Computed values

Task: estimate the RPBE result for the face-centred cubic Al(111) contact with a 7-atomic-layer rocksalt-structure TiN(111) interlayer, N-terminated (listed from the bottom up, strained by up to 3.7%, close-packed rows parallel, the two leads aligned) (remark: the same calculation in r2SCAN missed its lab check; an idealized interface).
Answer: work of adhesion between the TiN and the upper Al 3.75 J/m²

Q: What does RPBE give for the hcp Ru(0001) / L12 Al3Lu(111) junction (listed from the bottom up, matched at 13:3 surface cells, strained by up to 2.3%, each crystal's close-packed rows turned from the last one's by 16°) (remark: the same calculation in r2SCAN missed its lab check; an idealized interface)?
A: The W_adh, Al3Lu on Ru is 3.27 J/m².